At the mBEEF level, the (100) surface of SnPtRhSc (I-4m2) (4.2 Å thick layer) shows a WF of 3.7 eV.

At the DFT (r2SCAN) level, the (11-20) surface of VPd2Au (R3m) (8.3 Å film) shows a WF of 4.5 eV.

According to DFT (r2SCAN), the (10-10) surface of AlZrMg (P-62m) (20.4 Å thick layer) has a WF of 3.9 eV.

At the DFT-PBEsol level, the (11-20) surface of Nb$_{2}$Ta$_{6}$Ti (P-3m1) (4.6 Å thick layer) shows a WF of 4.6 eV.

At the r²SCAN+SOC level, the (010) surface of Pd4BiAs3 (Imm2) (6.0 Å film) shows a WF of 5.1 eV.

According to optPBE-vdW, the (110) surface of Ir$_{4}$Fe$_{5}$ (I4/mmm) (11.0 Å thick layer) has a WF of 5.1 eV.

According to hybrid DFT (HSE06), the (100) surface of PdRhHf$_{4}$ (Cmmm) (9.2 Å thick layer) has a WF of 3.9 eV.

At the BEEF-vdW level, the (11-20) surface of Ni$_{3}$Pt (R-3m) (6.5 Å thick layer) shows a WF of 5.0 eV.

According to hybrid DFT (HSE06), the (101) surface of NbAu4 (I4/mmm) (8.6 Å film) has a WF of 4.8 eV.

According to OFR2, the (110) surface of Ag5SF4 (I4/m) (11.0 Å film) has a WF of 6.8 eV.

At the DFT (r2SCAN) level, the (10-10) surface of SnFe$_{3}$Hf$_{2}$ (P6$_{3}$/mmc) (8.8 Å thick layer) shows a WF of 4.0 eV.

According to DFT-PBEsol, the (11-20) surface of BaCuSi (P-6m2) (12.3 Å film) has a WF of 3.0 eV.